formula	space group	system	method	remark	result	measured
trigonal Al$_6$As$_5$Sb	P3m1, no. 156	-	DFT-PBEsol	-	electron effective mass 0.17 m_e	-
tetragonal BaNi$_2$P$_2$	I4/mmm, no. 139	at 1.5 GPa	r²SCAN+SOC	-	calculated band gap 0.00 eV	BaNi2P2 (122 type, I4/mmm) at ambient pressure: band gap = 0 eV (a metal, no gap)
cubic Be$_5$Pd	F-43m, no. 216	-	DFT-PBEsol	-	electron-phonon coupling constant λ 0.247; electrons' mean free path at 300 K 12.17 nm	-
tetragonal ordered Hf$_{0.5}$Ti$_{2.5}$WZn$_2$	I4/mmm, no. 139	-	DFT-PBEsol	-	formation energy -0.18 eV/atom	-
ZrRuIr6	P4/mmm	-	MACE-MPA-0 (machine-learned potential)	-	elastic constant C44 220.4 GPa; Poisson's ratio (Hill average) 0.264; longitudinal speed of sound in a polycrystal 5.501 km/s; transverse speed of sound in a polycrystal 3.113 km/s; elastic Debye temperature 417.2 K	-
tetragonal Ca$_2$IrCdC	P4/mmm, no. 123	-	PET-OMat-S (machine-learned potential)	without LO-TO splitting	highest zone-center phonon 739 cm-1	-
orthorhombic ordered BaCdZn$_{0.5}$Hg$_{0.5}$Au$_2$	C222, no. 21	-	DFT (r2SCAN)	-	lowest optical phonon at the zone centre (negative if imaginary) 21.85 cm⁻¹	-
MgHgTe2	P3m1	-	WC	-	electron effective mass 0.05 m_e	-
orthorhombic ordered Rb$_{0.5}$Na$_{0.5}$Mg$_{0.25}$Zn$_{0.75}$As	Fmm2, no. 42	-	PBE0-1/3	-	calculated band gap 1.94 eV	-
TiSnS2Se2	Pm	at 6 GPa	HSE06+D3(BJ)	-	calculated band gap 0.00 eV	-
trigonal ordered Zr$_{0.75}$Hf$_{0.25}$Al$_2$	P3m1, no. 156	-	DFT (r2SCAN)	-	calculated band gap 0.00 eV	-
Cd4HgTe5	I-4	-	DFT-PBEsol	-	bulk modulus 41 GPa	-